Simulation summary

According to PET-MAD-S 1.6 (machine-learned potential), Br$_{6}$CdCs$_{2}$Pb (No. 123) (+1.5% biaxial strain in the (100) plane) has an energy relative to the unstrained cell of 2.696 meV/atom and a mean in-plane stress, positive in tension of 0.732 GPa. At the PET-OMat-S (machine-learned potential) level, O$_{8}$Ti$_{3}$Zr (No. 21) (+1.2% biaxial strain in the (100) plane) shows an energy relative to the unstrained cell of 2.150 meV/atom and a mean in-plane stress, positive in tension of 2.295 GPa. At the PET-MAD-S 1.6 (machine-learned potential) level, CoGe$_{2}$Ni$_{3}$Si$_{2}$ (No. 6) (+2.25% shear strain between [001] and [010]) shows an energy relative to the unstrained cell of 1.896 meV/atom and a shear stress of 2.128 GPa. According to rigid-ion Morse (force field), hexagonal BaO$_{3}$Ti (No. 194) (-3% biaxial strain in the (0001) plane) has an energy relative to the unstrained cell of 25.70 meV/atom and a mean in-plane stress, positive in tension of -10.92 GPa. According to GFN1-xTB (tight binding), β-Ga$_{2}$O$_{3}$ (+2.4% biaxial strain in the (001) plane, other dimensions held) has an energy relative to the unstrained cell of 11.10 meV/atom and a mean in-plane stress, positive in tension of 6.270 GPa. According to PET-OMat-S+D3(BJ) (machine-learned potential), HfSe$_{8}$Zr$_{3}$ (No. 164) (-0.8% biaxial strain in the (0001) plane) has an energy relative to the unstrained cell of 1.246 meV/atom and a mean in-plane stress, positive in tension of -1.060 GPa. At the DFT (PBEsol) level, tetragonal CaO$_{3}$Ti (+1.2% biaxial strain in the (001) plane) shows an energy relative to the unstrained cell of 2.974 meV/atom and a mean in-plane stress, positive in tension of 3.746 GPa. At the PET-OMat-S (machine-learned potential) level, Ge$_{2}$STe (No. 6) (+0.8% biaxial strain in the (100) plane) shows an energy relative to the unstrained cell of 0.416 meV/atom and a mean in-plane stress, positive in tension of 0.306 GPa. At the PET-OMat-S (machine-learned potential) level, a free-standing 2D crystal of GeSe (-0.5% biaxial strain in its plane) shows an energy relative to the unstrained cell of 0.388 meV/atom and a mean in-plane stress, positive in tension of -0.215 N/m. At the non-SCC DFTB (tight binding) level, orthorhombic tridymite (SiO2) (C2221) (-4.5% uniaxial strain along [010], other dimensions held) shows an energy relative to the unstrained cell of 7.793 meV/atom and a uniaxial stress, positive in tension of -3.949 GPa. At the DFT (PBEsol) level, HfO$_{8}$Zr$_{3}$ (No. 25) (+2.4% biaxial strain in the (100) plane, other dimensions held) shows an energy relative to the unstrained cell of 14.09 meV/atom and a mean in-plane stress, positive in tension of 8.396 GPa. According to MACE-MPA-0 (machine-learned potential), Ge3Si (Pmn21) (+0.75% uniaxial strain along [001]) has an energy relative to the unstrained cell of 0.469 meV/atom and a uniaxial stress, positive in tension of 0.877 GPa. According to DFT (r2SCAN), Al$_{3}$La$_{2}$O$_{9}$Y (No. 164) (-0.8% uniaxial strain along [11-20]) has an energy relative to the unstrained cell of 0.795 meV/atom and a uniaxial stress, positive in tension of -3.029 GPa. At the DFT (PBE) level, HfO2 (P42/nmc) (-1% biaxial strain in the (001) plane) shows an energy relative to the unstrained cell of 4.338 meV/atom and a mean in-plane stress, positive in tension of -5.901 GPa. According to DFT (PBEsol), InGaAsSb (Pm) (-4.5% biaxial strain in the (010) plane) has an energy relative to the unstrained cell of 37.76 meV/atom and a mean in-plane stress, positive in tension of -4.746 GPa. At the PET-MAD-S 1.6 (machine-learned potential) level, Li2BiNbO6 (R-3) (+1% biaxial strain in the (0001) plane) shows an energy relative to the unstrained cell of 1.252 meV/atom and a mean in-plane stress, positive in tension of 1.771 GPa.